Formula; Space group; System; Theory; Remark; Shear component of the Cauchy stress at an imposed shear strain of 1.4% [GPa]; Shear component of the Cauchy stress at an imposed shear strain of 3.5% [GPa]; Shear component of the Cauchy stress at an imposed shear strain of 5.2% [GPa]; Shear component of the Cauchy stress at an imposed shear strain of 6.1% [GPa]; Shear component of the Cauchy stress at an imposed shear strain of 7% [GPa]; Shear component of the Cauchy stress at an imposed shear strain of 7.9% [GPa]
C; Fd-3m; ordered alloy with N on 1 of 16 C sites, neutral C15N cell of symmetry R3m, in shear on (111) along [11-2], other stresses relaxed; PBEsol; "may be of another magnetic state; the cell distorts with no load, and only one orientation of that was followed"; 5.59; 13.6; 19.7; 22.5; 25.2; 27.4